Simulation summary

Q: What does LDA give for Cu$_4$NiIr [P4/mmm]?
A: The D(E) averaged from about 0.2 eV below to about 0.2 eV above E$_F$ is 0.788 states/eV per atom.